Simulation summary

1. SrPt3Si2 in P6/mmm, #191: DFT-r2SCAN lattice parameter along the a axis 5.714 Å, lattice constant c 3.738 Å
2. Y3BiO7 in Cmcm, #63, S_O (site 3 of 4), 1/28 substitution: DFT-r2SCAN lattice parameter along the a axis 7.697 Å, lattice constant b 10.71 Å, lattice constant c 7.621 Å, average of the 4 shortest interatomic distances from the doping site 2.572 Å, relative variation of the volume per atom 3.051 %
3. MoVS3Se in Pmm2, Bi substituting for S (site 2 of 3), 1 in 12: optB86b-vdW (remark: doubtful: it includes the strain energy of another functional's geometry) substitution energy 1.97 eV
4. pyrochlore La2Ir2O7, N_O (next to 4 La), 1/28 substitution: DFT-r2SCAN substitution energy 4.86 eV
5. (001)-oriented NpS2 surface in P4/nmm, #129, d_slab = 14.9 Å: DFT (LDA) DOS near EF (about ±0.2 eV) 2.177 states/eV per atom, spin polarisation of the electronic states near the Fermi level 86.51 %, maximum site-projected spin moment 3.241 Bohr magnetons
6. Y3NiZn2 in P2/m: MACE-MPA-0 (machine-learned potential) volume 21.6 Å³/atom
7. Mg2AgGaSe4 in I-42m, (100) surface, 8.9 Å film: DFT-r2SCAN E_surf 0.77 J m-2
8. In5AlAs6 in P3m1, #156, neutral As_In (site 5 of 5), periodic cell with 36 atoms: DFT-r2SCAN average displacement of first-nearest-neighbor atoms away from the defect site -0.004 Å, greatest distance moved by any host atom 0.058 Å